CrP3O9 in Cc by r2SCAN+U+rVV10 → G 53 GPa, E 128 GPa
Tl2ZrO3 in P21/m, monoclinic by vdW-DF-cx → volumetric mass density 8.55 g/cc, formation energy with respect to competing phases 54 meV per atom
ThNb2O7 in Cmcm, orthorhombic by DFT (r2SCAN) → formation energy -3.3 eV/atom
glaserite-type Rb1.5Na0.5RuO4 (11-20) surface by DFT (r2SCAN) → γ_surf 0.3 J/m²
Ag2FeSnSe4 in I-4, tetragonal by DFT (r2SCAN) → mean atomic volume 26 Å³/atom
Ta2S in Pbcm, orthorhombic, Cl at an interstitial site by DFT (r2SCAN) (remark: with one S atom pushed out of its site, with the framework broken) → E_bind (single Cl interstitial) -1.92 eV
BaSrAuGe3 in Fmmm, orthorhombic by DFT (r2SCAN) → mean atomic volume 27 Å³/atom
GaAl35As36 in P-3m1, trigonal by DFT (r2SCAN) → mean atomic volume 18 Å³/atom
Ta8N13 in Pm, no spin by DFT (r2SCAN) → volumetric mass density 9.93 g/cc, cohesive energy E_c 7.23 eV/atom, density of states at the Fermi energy 0.075 per eV per atom
LaCoGeN in P4/nmm by DFT (r2SCAN) → formation energy -0.9 eV/atom
ordered Ga0.25Al0.75 (2 1 1) surface in Pm-3m, cubic by DFT (r2SCAN) → workfunction 4.3 eV
Ba7YbCu16O16 in I-42m, tetragonal by r2SCANh → mean atomic volume 16 Å³/atom
La3Al5O12 in Ia-3d, cubic, native O interstitial by the study of a defect (r2SCAN, against HSE06's band edges) → ΔE_f of the defect at midgap under optimal growth conditions for its formation 2.85 eV, energy to form the interstitial from its elemental reservoir at a mid-gap Fermi level 1.75 eV
Cs3CuS2 in R-3c by the study of doping limits (r2SCAN+rVV10, against HSE06's band edges) → p-type doping limit relative to the valence band maximum 0.18 eV
TlCu2O2 (1 1 0) surface in Imma, orthorhombic by DFT (r2SCAN) → chlorine adsorption energy calculated with the r²SCAN functional -0.59 eV
Ag2GaBSe4 in I-4, tetragonal by DFT (r2SCAN) → volumetric mass density 5.79 g/cc, formation energy with respect to competing phases 30 meV per atom, cohesive energy E_c 3.44 eV/atom